Crystal, Space group, Functional, Remark, Energy of the cheapest swap of two unlike atoms [eV]
Ca3PdP2, "Pnma, orthorhombic", DFT (r2SCAN), another defect is cheaper, 3.08
Na2ZnSnS4, Pmn21, hybrid DFT (HSE06), -, 0.76
Mg2GeO4 (magnesium orthogermanate), "Fd-3m, cubic", DFT (r2SCAN), -, 2.57
YGe3, "Cmcm, orthorhombic", DFT (r2SCAN), -, 2.79